DFT results

[r2SCAN meta-GGA] AlGa₇P₂Sb₆ (R3m, rhombohedral): a-axis lattice constant = 4.230 angstrom, lattice parameter c = 82.71 angstrom
[r2SCAN meta-GGA] PdTa (P4/nmm, tetragonal), arsenic on the tantalum site, 1 out of 16: a-axis lattice constant = 3.272 angstrom, lattice parameter c = 6.086 angstrom, mean dopant-site bond length (CN = 14) = 2.960 angstrom, ΔV/V (per-atom volumes) = -0.621 %
[r2SCAN meta-GGA] Mg3ScZn8 (P3m1): a-axis lattice constant = 5.151 angstrom, lattice parameter c = 8.427 angstrom
[r2SCAN meta-GGA] RuTiP (P31m, trigonal), arsenic on the phosphorus site (next to 6 Ru and 3 Ti), 1 out of 9: a-axis lattice constant = 6.225 angstrom, lattice parameter c = 3.704 angstrom, mean dopant-site bond length (CN = 9) = 2.538 angstrom, ΔV/V (per-atom volumes) = 1.185 %
[r2SCAN meta-GGA] Pb2Sn4S3Se3 (P3m1), In substituting for Sn (site 4 of 4), 1 in 12: a-axis lattice constant = 4.212 angstrom, lattice parameter c = 20.68 angstrom, mean dopant-site bond length (CN = 6) = 2.997 angstrom, ΔV/V (per-atom volumes) = 0.017 %
[r2SCAN meta-GGA] In₉Y₂La (P4/mmm, tetragonal), scandium on the yttrium site, 1 out of 4: a-axis lattice constant = 4.645 angstrom, lattice parameter c = 13.94 angstrom, mean dopant-site bond length (CN = 12) = 3.224 angstrom, ΔV/V (per-atom volumes) = -1.214 %
[r2SCAN meta-GGA] Ta₃TiO₆ (R3̄, rhombohedral), phosphorus on the oxygen site (4-fold site), 1 out of 24: a-axis lattice constant = 7.989 angstrom, lattice parameter c = 14.48 angstrom, mean dopant-site bond length (CN = 4) = 2.424 angstrom, ΔV/V (per-atom volumes) = 1.687 %
[r2SCAN+D3(BJ)] Sb₃Te₂S (P3̄m1, trigonal), phosphorus on the antimony site (site 2 of 3), 1 out of 18: a-axis lattice constant = 4.155 angstrom, lattice parameter c = 24.05 angstrom, mean dopant-site bond length (CN = 6) = 2.901 angstrom, ΔV/V (per-atom volumes) = -0.678 %